wolframite-type ScTaO4 (P2/c) by r²SCAN → mass density 6.891 g/cm^3, mean nearest-neighbour (NN) spacing 1.952 Å, lattice constant a 4.807 Å, cell length b 5.690 Å, c 5.111 Å, β (conventional cell) 91.41 deg
tetragonal CuAgIn2S4 (I-4, no. 82) by GAM → lowest optical phonon frequency at Γ (imaginary shown as negative) 50.87 cm⁻¹